DFT results

HSE06 hybrid DFT predicts that the (100) Pb3O4 surface [Pbam] (outermost layer 2 O, subsurface 3 Pb, from the bulk band edges) has an IP of 6.47 eV.